Computed values

Crystal, Space group, Case, Theory, Largest lasting moment of a d shell in the paramagnet [μB], Largest instantaneous moment of a d shell [μB], Mass enhancement of the quasiparticles
niobium monoxide, Pm3̄m, "[001], [110] shear strain component = +2.25%", PBEsol+DMFT, 0.115, 1.581, 1.131